Task: estimate the r2SCAN result for Mn2ReO6 [No. 136].
Answer: atomic volume 10 A^3/atom